First-principles data

r2SCAN meta-GGA run on Ag2CaSbS4 (No. 119) finished: N_4d(E_F) of Ag in states/(eV·Ag atom) = 0.26, N_3d(E_F) of Ca in states/(eV·Ca atom) = 0.050, N_5s(E_F) of Sb in states/(eV·Sb atom) = 0.20, N_5p(E_F) of Sb in states/(eV·Sb atom) = 0.22, N_3p(E_F) of S in states/(eV·S atom) = 0.42
r2SCAN meta-GGA run on AgRuZr2 (No. 123) finished: N_4d(E_F) of Zr in states/(eV·Zr atom) = 1.14, N_4d(E_F) of Ru in states/(eV·Ru atom) = 0.41, N_4d(E_F) of Ag in states/(eV·Ag atom) = 0.098
r2SCAN meta-GGA run on Al8Mn4Tb (No. 139) finished: N_5d(E_F) of Tb in states/(eV·Tb atom) = 0.29, N_3d(E_F) of Mn in states/(eV·Mn atom) = 0.52, N_3p(E_F) of Al in states/(eV·Al atom) = 0.12
r2SCAN meta-GGA run on LiO2 (No. 71) finished: N_2p(E_F) of O in states/(eV·O atom) = 0.49
r2SCAN meta-GGA run on Pd8In2S (Immm) finished: N_4d(E_F) of Pd in states/(eV·Pd atom) = 0.37, N_5s(E_F) of In in states/(eV·In atom) = 0.086, N_5p(E_F) of In in states/(eV·In atom) = 0.30, N_3p(E_F) of S in states/(eV·S atom) = 0.64
r2SCAN meta-GGA run on FeCu3 (P4/mmm) finished: N_3d(E_F) of Fe in states/(eV·Fe atom) = 0.82, N_3d(E_F) of Cu in states/(eV·Cu atom) = 0.12
r2SCAN meta-GGA run on In2Ni4Mg3 (No. 164) finished: N_3d(E_F) of Ni in states/(eV·Ni atom) = 0.71, N_5s(E_F) of In in states/(eV·In atom) = 0.075, N_5p(E_F) of In in states/(eV·In atom) = 0.50
r2SCAN meta-GGA run on ordered Hf2CuAs0.5P0.5 (No. 6) finished: N_5d(E_F) of Hf in states/(eV·Hf atom) = 0.82, N_3d(E_F) of Cu in states/(eV·Cu atom) = 0.15, N_4s(E_F) of As in states/(eV·As atom) = 0.010, N_4p(E_F) of As in states/(eV·As atom) = 0.075, N_3p(E_F) of P in states/(eV·P atom) = 0.071
r2SCAN meta-GGA run on Zn2Pd6B (No. 225) finished: N_4d(E_F) of Pd in states/(eV·Pd atom) = 0.18, N_3d(E_F) of Zn in states/(eV·Zn atom) = 0.011, N_2p(E_F) of B in states/(eV·B atom) = 0.17
r2SCAN meta-GGA run on Sn2PdSr2 (No. 12) finished: N_4d(E_F) of Sr in states/(eV·Sr atom) = 0.37, N_4d(E_F) of Pd in states/(eV·Pd atom) = 0.28, N_5s(E_F) of Sn in states/(eV·Sn atom) = 0.027, N_5p(E_F) of Sn in states/(eV·Sn atom) = 0.58
r2SCAN+rVV10 run on La7GeBi2N2 (No. 139) finished: N_2p(E_F) of N in states/(eV·N atom) = 0.065
r2SCAN meta-GGA run on SnTaTi2 (No. 63) finished: N_3d(E_F) of Ti in states/(eV·Ti atom) = 1.11, N_5d(E_F) of Ta in states/(eV·Ta atom) = 0.84, N_5s(E_F) of Sn in states/(eV·Sn atom) = 0.008, N_5p(E_F) of Sn in states/(eV·Sn atom) = 0.15